[r2SCAN] (101)-oriented Ca3ZnO surface (space group Imma, No. 74): surface energy σ = 0.64 J m-2
[r2SCAN] Ti4WC5 (space group I4/m, No. 87): formation energy per atom = -0.84 eV/atom
[r2SCAN] MgSO3 (space group R-3): rigidity modulus = 40 GPa, elastic modulus (E) = 102 GPa
[Meep, on r²SCAN+rVV10] In5Bi2Te (space group I4/mcm): wire-grid polarisation extinction ratio for 193 nm light = 4.1 dB, transmission of the wire grid at 193 nm = 27 %
[r2SCAN] HfMoN2 (space group Pnma, No. 62): Λ at κ_cum/κ_L = 0.5 (r2SCAN phonon BTE, 300 K) = 45.8 nm, proportion of heat-carrying phonon scattering due to four-phonon interactions in an r2SCAN BTE calculation at room temperature = 2.7 %, lattice thermal conductivity enhancement on isotopic purification at room temperature (r2SCAN) = 6.3 %
[HSE06+D3] SrZrSe3 (space group Pnma, No. 62): volume = 24.4 Å³/atom
[r2SCAN] (100)-oriented AgZnGaSe3 surface (space group Cm, No. 8) (remark: may be polar): surface energy σ = 0.48 J m-2
[r²SCAN+U] (10-2)-oriented MgMn2(PO4)2 surface (space group P21/c, No. 14): surface energy σ = 0.64 J m-2
[HSEsol] wurtzite-derived Zn2PN3: volume = 10.2 Å³/atom
[r2SCAN] MgAl2Si2 (space group P-3m1, No. 164): rigidity modulus = 38 GPa, elastic modulus (E) = 97 GPa
[r²SCAN0] Zn2AuF5 (space group Cmcm, No. 63): high-frequency dielectric constant = 2.56, min ω_opt(Γ) = -171 1/cm, top of the phonon spectrum at Γ with the LO–TO correction applied = 516 1/cm
[r2SCAN] Sr2GeN2 (space group Cmce, No. 64): formation energy per atom = -0.81 eV/atom
[r2SCAN] Sc4GaTe (space group Pnma, No. 62): density = 4.68 g/cm3, energy relative to competing phases = 16 meV atom⁻¹, cohesive energy = 4.27 eV/atom, density of states at the Fermi level = 0.60 per eV per atom
[r²SCAN+rVV10] (001)-oriented stannite Cu2ZnSiTe4 surface (space group I-42m, No. 121): surface energy σ = 0.52 J m-2
[r2SCAN] TaNb2Au (space group Cmmm, No. 65): bulk elastic modulus = 187 GPa
[r²SCAN+rVV10] HgSn3SbAs (space group P21/m): volume = 26.4 Å³/atom
[r2SCAN] TlMnCl3 (space group Pnma, No. 62): formation energy per atom = -1.47 eV/atom
[r2SCAN] Hf6N5 (space group C2/m): r2SCAN plasma frequency = 4.05 eV, line resistivity at 8 nm linewidth and 300 K (square cross-section, r2SCAN) = 50.7 uOhm cm, phonon-limited resistivity at 77 K from the Ziman formula (r2SCAN) = 5.04 uOhm cm, τ_Drude (300 K, r2SCAN) = 7.5 fs, r2SCAN relative temperature coefficient of the electron-phonon resistivity, d(ln ρ)/dT, at room temperature = 0.420 % per K, maximum-to-minimum directional resistivity ratio = 1.47
[r2SCAN] (11-20)-oriented Mg4Se3S surface (space group R3m, No. 160): ionisation energy = 6.37 eV
[r2SCAN] L21 Fe2VSi: magnetic moment per atom = 0.00 μB/atom
[r2SCAN] L12 Ni3Si: λ_ep⟨(ħω)²⟩ = 77.6 meV², logarithmic average phonon frequency ω_log in r2SCAN, including any spin-orbit correction = 18.9 meV
[r2SCAN] Cs2PdC2 (space group P-3m1, No. 164): density = 4.47 g/cm3, energy relative to competing phases = 2 meV atom⁻¹, cohesive energy = 4.19 eV/atom
[the Boltzmann equation for a metal (r²SCAN, scaled by Ziman's formula, with PBEsol's spin-orbit correction)] MgAg6Sn (space group Pmm2, No. 25), spin-orbit: if heavy: Ziman resistivity ρ_e-ph at T = 77 K (r²SCAN plus SOC correction, if any) = 1.79 uOhm cm
[HSE06, on the structure from r²SCAN+U] VP2O7 (space group P21, No. 4): high-frequency dielectric constant (HSE06) = 3.34
[PBEsol] Mg4Te3S (space group Pmm2, No. 25), temperature: 300: largest principal value of the PBEsol BTE lattice thermal conductivity tensor at room temperature = 6.65 W/(m·K), directionally averaged isotopically pure lattice thermal conductivity κ_lat at room temperature from the Boltzmann transport equation with the PBEsol functional = 5.70 W/(m·K), PBEsol-BTE ratio of four-phonon to total scattering for heat-transporting modes at room temperature = 16.9 %, MFP above which phonons contribute half of κ_L at room temperature from the Boltzmann transport equation with PBEsol = 76.9 nm, a-axis lattice thermal conductivity at room temperature (BTE, PBEsol) = 6.65 W/(m·K), PBEsol phonon thermal conductivity in the b direction at room temperature from Boltzmann transport theory = 5.04 W/(m·K)
[HSE06, on the structure from r²SCANh, of the electrons alone, at long wavelengths] ZnInGaTe4 (space group I-4): HSE06 refractive index = 2.874, HSE06 birefringence = 0.015
[r2SCAN] SrZnO2 (space group Pnma, No. 62): a-axis lattice thermal conductivity at room temperature (r2SCAN, phonon BTE) = 5.28 W/(m·K), b-axis κ_l at room temperature obtained by solving the BTE with the r²SCAN functional = 6.47 W/(m·K), κ_ph ∥ c (300 K, BTE, r2SCAN) = 3.90 W/(m·K), Λ at κ_cum/κ_L = 0.5 (r2SCAN phonon BTE, 300 K) = 24.9 nm, κ_L (avg., isotopically pure, 300 K, r2SCAN-BTE) = 5.27 W/(m·K), proportion of heat-carrying phonon scattering due to four-phonon interactions in an r2SCAN BTE calculation at room temperature = 5.8 %
[r2SCAN] NaCu4S4 (space group P-3m1, No. 164): ρ_ph(300 K) along the best-conducting direction (r2SCAN) = 18.96 uOhm cm, resistivity anisotropy ρ_max/ρ_min (r2SCAN) = 197.46, phonon-limited resistivity at 77 K from the Ziman formula (r2SCAN) = 4.81 uOhm cm, r2SCAN relative temperature coefficient of the electron-phonon resistivity, d(ln ρ)/dT, at room temperature = 0.368 % per K, τ_Drude (300 K, r2SCAN) = 21.0 fs, r2SCAN plasma frequency = 2.87 eV
[r²SCAN with independent particles and HSE06's gap, where absorption reaches 1 per μm] CuGaSiSe4 (space group I-4, No. 82): absorption onset (α = 1 μm⁻¹) = 2.67 eV
[r2SCAN] Ca4Bi2O (space group I4/mmm): density = 5.34 g/cm3, energy relative to competing phases = -59 meV atom⁻¹, cohesive energy = 3.98 eV/atom
[an independent-particle absorption spectrum (r²SCAN, shifted to G0W0's gap)] Ga3AlN4 (space group Pm, No. 6): absorption onset (α = 1 μm⁻¹) = 4.17 eV, calculated blueshift of the optical absorption onset from the electronic band gap = 0.04 eV, refractive-index anisotropy at 589 nm = 0.028, real part of the complex refractive index at 589 nm = 2.17
[r2SCAN] Zr2Co3Ge4 (space group Cmce, No. 64): density = 8.28 g/cm3, energy relative to competing phases = 20 meV atom⁻¹, cohesive energy = 5.04 eV/atom, density of states at the Fermi level = 0.54 per eV per atom